1. C<sub>18</sub>H<sub>14</sub>O<sub>2</sub>Se<sub>2</sub> (space group P-1), (010) plane strained biaxially by -1.5%: DD-r2SCANH (remark: doubtful: the k-mesh, or the interpolation on it, may be too coarse) calculated lowest direct band-gap energy E<sub>dir</sub> 1.548 eV
2. C<sub>2</sub>H<sub>4</sub>O<sub>2</sub>SSe (space group Pc): HISS calculated lowest direct band-gap energy E<sub>dir</sub> 5.198 eV, directional harmonic mean hole mass ⟨1/m<sub>h</sub>*⟩⁻¹ 1.682 m_0
3. Li<sub>2</sub>KAsI<sub>6</sub> (space group R-3): PBE0 calculated lowest direct band-gap energy E<sub>dir</sub> 4.186 eV
4. Ba3ZrTi2O9 (space group Amm2), +1% biaxial strain in the (001) plane: HSE06 hybrid DFT calculated lowest direct band-gap energy E<sub>dir</sub> 3.661 eV